Computed values

Pd₃Rh₄PtAg₄ (#8) by HSE06 -> density of states within about 0.4 eV of the Fermi energy 0.766 states/eV per atom, energy relative to the composition-weighted average of RhPtAg and PdRhAg in their P2/m forms -5.661 meV atom⁻¹
(11-20)-oriented InCdTiCl₆ surface (#149), 9.9 Å thick layer by HSE06 -> E_surf 0.12 J/m2